First-principles data

Formula & Case & Method & Remark & Adsorption energy of the pre-reaction complex (negative if exothermic) [eV] & E_rxn (non-interacting products minus non-interacting reactants) [eV] & Final-state energy relative to the separated reactants (products still adsorbed) [eV] & Desorption energy E_des of the volatile product [eV] \\
\hline
H/Si(111) at a coverage of one H on every top-layer Si atom & etch step (*Si)GeH2(OH) + H2O(g) → *SiH + GeH2(OH)2(g) (H2O breaking the last Ge-Si back bond), simulation cell of 1.15 nm² & HSE06-D3(BJ)//r2SCAN+rVV10 with a CCSD(T) cluster correction & not checked against measurements; the reference surface relaxed to a lower form & -0.33 & 0.17 & -0.04 & 0.21 \\